First-principles data

Calculations on PbTa2O6 [R3] with MACE-MPA-0 (machine-learned potential) yield an E$_{f}$ of -2.72 eV/atom.